DFT results

Crystal, Symmetry, System, Theory, Remark, Net spin on the atom (in its Voronoi cell) [electrons]
diamond cubic Si, Fd-3m, "Sn on Si's site next to a vacancy of Si, charge 0, spin 1, about D3d symmetry, nucleus: Si with 4 Si at 2.35 to 2.36 Å, 3.89 Å from the atom with the most spin, mean of 12 alike", r²SCAN on HSE06 geometries, the ground state is unsure, 0.020